First-principles data

With HSE06 on r2SCAN geometries, we obtain for an O atom (bonded to 1 In and 2 Ga; 2.81 Å from the defect) at an O vacancy holding one H (charge -1; as H on metal; the missing O was bonded to 1 In, 1 Ga and 1 Zn; nearest metals In at 1.5 Å, Ga at 1.6 Å, Ga at 2.6 Å, Ga at 3.5 Å and Ga at 3.6 Å) in amorphous InGaZnO4 (remark: such values missed their lab check; a learned potential made the glass; the structure isn't a minimum in HSE06; metals trap two of the electrons, and in HSE06 such forms are almost never as stable as charge +1) a ¹⁷O C_Q of 3.49 MHz.